At the r2SCAN level, cubic Ge4CO6 [F-43m] shows a K_0 of 78 GPa. At the r²SCAN+U level, rhombohedral Cu4CoTa3O12 [R3] shows a K_0 of 192 GPa. According to r²SCAN+rVV10, orthorhombic YIn11N12 [Cmc2_1] has a K_0 of 141 GPa. According to r2SCAN, hexagonal Hf5Si3B [P6_3/mcm] has a K_0 of 156 GPa. At the r²SCAN+rVV10 level, rhombohedral Sn2TeI2 [R-3m] shows a K_0 of 22 GPa. At the r2SCAN level, Ce2Dy6Lu4Pt3Al2Sn7O42 [P-3m1] shows a K_0 of 198 GPa. At the PBEsol level, Y5Zr6NbN12 [P4/mmm] shows a K_0 of 220 GPa. At the r²SCAN+U level, tetragonal MgNi2O4 [I4_1/amd] shows a K_0 of 168 GPa.